We ran scalar-relativistic r2SCAN on an isolated pair of neutral Br and La atoms (lowest electronic state found, the interaction energy over the bare nuclei's repulsion) (remark: not checked against measurements) and found that its screening function (0.7 Å apart) is 0.0230, its screening function (0.8 Å apart) is 0.0158, its screening function (0.9 Å apart) is 0.0113 and its screening function (1 Å apart) is 0.00831.
We ran scalar-relativistic r2SCAN on the nickel–zinc neutral-atom pair in isolation (lowest state found, V(r)/(Z_1Z_2e²/4πε_0r)) (remark: not checked against measurements) and found that its screening function (1.2 Å apart) is 0.00337, its screening function (1.3 Å apart) is 0.00224, its screening function (1.4 Å apart) is 0.00146, its screening function (1.5 Å apart) is 0.000931, its screening function (1.6 Å apart) is 0.000574 and its screening function (1.8 Å apart) is 0.000155.